When the (021) twin grain boundary in monoclinic ZrO₂ is calculated with PBEsol (remark: not checked against measurements; a lower structure may exist; may depend on the cell's size), the W_sep is 2.10 J/m^2. We ran r2SCAN-D4/SMD//B3LYP-D4 on the cleavage of the Si–N bond of the silicon nitride cluster model SiF₃-N(SiH₃)₂ by HCl in aqueous solution (associative reaction path, 1 M etchant as a preformed complex, 3 added explicit waters) (remark: this method missed its lab check) and found that its relative Gibbs energy of the pre-reactive complex (25 °C, separated reactants as zero) is 28.0 kJ/mol, its activation free energy from the separated reactants to the first transition state (Si–O bond formation) at 25 °C is 47.6 kJ/mol, its Gibbs free energy of the first intermediate (adduct) relative to the separated reactants at 25 °C is 38.4 kJ/mol, its G_rel of the 2nd TS (H transfer, 25 °C, reference: reactants at infinite separation) is 42.4 kJ/mol, its Gibbs free energy of the second intermediate (adduct) relative to the separated reactants at 25 °C is 40.2 kJ/mol and its Gibbs free energy of TS3 (H transfer) relative to the separated reactants at 25 °C is 45.2 kJ/mol. When a Zn atom (bonded to 5 O; 2.37 Å from the defect) at interstitial H (charge +1; as a hydroxyl; nearest metals Zn at 2.3 Å, Zn at 2.4 Å, In at 2.5 Å, Ga at 2.7 Å and Ga at 3.4 Å) in amorphous InGaZnO₄ with a low mass density of 5.53 g cm⁻³ is calculated with HSE06 on r2SCAN geometries (remark: such values missed their lab check; a learned potential made the glass), the C_Q(⁶⁷Zn) is 14.1 MHz. When an O atom (bonded to 1 In and 2 Ga at 1.81 to 2.13 Å) (the higher in coupling of 2 such) in a-InGaO (In:Ga = 1:2) (no defects, quench #1) is calculated with r2SCAN with semicore states (remark: such values missed their lab check; a learned potential made the glass), the ¹⁷O quadrupolar coupling constant C_Q is 4.58 MHz. When the reaction O-H* + InMe3 → O-InMe2* + CH4 (InMe3 = trimethylindium) at a full inhibitor layer of (dimethylamino)trimethylsilane (bound by SiMe3(NMe2) + H* → SiC3H9* + C2H7N; 2.8 per nm²) on a-SiO₂ with a surface OH coverage of 4.1 per nm² (1.45 nm² supercell, gas pressure 10 Pa) is calculated with transition-state theory on r2SCAN+rVV10 (remark: not checked against measurements; one patch of a glass that a learned potential made; the slab has a lower form; with estimated vibrations), the log10(net TOF / s⁻¹) at 150 °C, without competing reactions is -9.7, the log10(net TOF / s⁻¹) at 250 °C, without competing reactions is -8.4 and the log10(net TOF / s⁻¹) at 350 °C, without competing reactions is -7.5. We ran r2SCAN on Ta/N co-substituted polar orthorhombic HfO₂, Ta at 3.12% of the cation sublattice and N at 1.56% of the anion sublattice (stress-free, single Hf₃₁TaO₆₃N special quasirandom structure, collective polarization reversal through the nonpolar tetragonal intermediate) (remark: not checked against measurements) and found that its polarization switching barrier is 84.2 meV per formula unit, its E_reversed − E_initial (dopants fixed in place) is -0.2 meV per formula unit and its half the switched polarization along c is 52.0 μC/cm². When CH₂NH_ads on cobalt (0001) is calculated with r2SCAN+rVV10//rev-vdW-DF2 (remark: the same calculation in rev-vdW-DF2 missed its lab check), the E_ad (negative = bound) is -1.70 eV and the formation energy (gas-phase references: CH₄, NH₃, H₂) is 0.98 eV. We ran LAK on r2SCAN geometries on an In atom (neighbours O at 2.01, 2.04, 2.06 and 2.10 Å; nearest metal Zn at 2.88 Å; 4.49 Å from the defect) at an O vacancy (charge +1; the missing O was bonded to 2 Ga and 1 Zn; nearest metals Ga at 1.7 Å, Zn at 2.9 Å, Ga at 3.0 Å, Ga at 3.1 Å and Ga at 3.3 Å) in amorphous 1:3:2 indium-gallium-zinc oxide (remark: not checked against measurements; a learned potential made the glass; the isotropic part lacks core polarization; this form is never the stable one in HSE06) and found that its isotropic hyperfine interaction with the indium-115 nucleus is 219 MHz, its weakest principal hyperfine coupling to the indium-115 nucleus is 214 MHz, its principal ¹¹⁵In hyperfine coupling constant of intermediate magnitude is 214 MHz and its principal ¹¹⁵In hyperfine coupling constant of greatest magnitude is 229 MHz. We ran LC-ωPBE-D3(BJ)/SMD//B3LYP-D4 with no outer waters and a literature proton hydration energy on the aqueous half-reaction [Co(OH)4(H2O)2]⁻ + e⁻ ⇌ [Co(OH)4]²⁻ + 2 H2O (remark: the same calculation in ωB97M-V/SMD missed its lab check; the method's mean absolute error on like measurements is 0.44 V) and found that its standard half-cell reduction potential versus SHE is 0.77 V. We ran B3LYP-D4/C-PCM with 12 explicit outer waters on [MoF₆]⁻ in aqueous solution (octahedral, S = 1/2) and found that its average Mo–F bond length is 1.895 Å, its n_HB donated to outer-shell waters is 0.00 and its no. of H-bonds accepted from outer H₂O is 3. When gaseous ZnMe(OAc) (name: (acetato)(methyl)zinc) is calculated with ωB97M-V//ωB97X-D3(BJ), the energy of the optimised cation relative to the vertically ionised molecule is -0.60 eV. We ran r2SCAN on pristine, atomically flat bcc Mo(210) (primitive surface unit cell) (remark: not checked against measurements) and found that its electron interband reflection coefficient is 0.41.